Computed values

compound, symmetry, case, functional, remark, result
C15 Laves phase TaV2, -, -, r²SCAN+rVV10, doubtful, average DOS within approximately ±0.4 eV of the Fermi level 0.995 states/eV per atom
MoS3SeW, "P3m1, #156", "point defect Re_Mo, sublattice concentration 1/4", PET-OMat-S (machine-learned potential), doubtful: it includes the strain energy of another functional's geometry, substitutional energy 1.3 eV